Computed values

* gas-phase insertion pathway from WOCl$_{4}$ + GeH$_{2}$ to WO(GeH$_{2}$Cl)Cl$_{3}$: CCSD(T)//ωB97X-D3(BJ) (remark: the same calculation in ωB97M-V missed its lab check on transition metals' reaction enthalpies) enthalpy change from reactants to products at 298 K -180.7 kJ/mol
* the gas-phase ligand exchange TiBr4 + Ga(CH3)3 → Ti(CH3)Br3 + Ga(CH3)2Br: PBE0-D3(BJ)//ωB97X-D3(BJ) (remark: not checked against measurements) enthalpy change from reactants to products at 298 K -1.7 kJ/mol
* gas-phase abstraction Al(CH3CH(CH3)O)(CH3)2 + F → Al(CH3CH(CH3)O)(CH2)(CH3) + HF: PW6B95-D3(BJ)//ωB97X-D3(BJ) enthalpy change from reactants to products at 298 K -145.8 kJ/mol
* gas-phase ligand exchange Ru(Me-amd)2(CO)2 + SiH(CH3)3 → RuH(Me-amd)(CO)2 + Si(CH3)3(N(C(CH3)(NCH3))(CH3)), Me-amd: N,N'-dimethylacetamidinate: ωB97M-V//ωB97X-D3(BJ) (ωB97X-V for some structures) (remark: not checked against measurements) enthalpy change from reactants to products at 298 K 7.4 kJ/mol, Gibbs free energy of the products relative to the reactants at 100 °C and 1 bar -0.2 kJ/mol, Gibbs free energy of the products relative to the reactants at 200 °C and 1 bar -2.7 kJ/mol, Gibbs free energy of the products relative to the reactants at 300 °C and 1 bar -5.4 kJ/mol, Gibbs free energy of the products relative to the reactants at 400 °C and 1 bar -8.2 kJ/mol